C12H13ClO in Cc | r2SCAN+rVV10 shifted to the HSE06 gap | refractive index at 589 nm (along b) 1.66 | refractive index at 589 nm (at 27° from a) 1.72 | refractive index at 589 nm (at 56° from c) 2.07
Sn3Ca2SrTe6 in C2/m | r2SCAN+rVV10 shifted to the HSE06 gap | refractive index at 589 nm (at 35° from c) 3.89 | refractive index at 589 nm (at 49° from a) 4.35 | refractive index at 589 nm (along b) 4.35